PET-OMAD-S (machine-learned potential) gives Cu6Br5Cl in P31m an average volume per atom of 21 Å³/atom.